Simulation summary

HISS gives In3BN4 in P-43m, No. 215 a lowest optical phonon at the zone centre (negative if imaginary) of 135.8 cm⁻¹.
LDA gives TaW2Ru in F-43m a lowest optical phonon at the zone centre (negative if imaginary) of 131.7 cm⁻¹.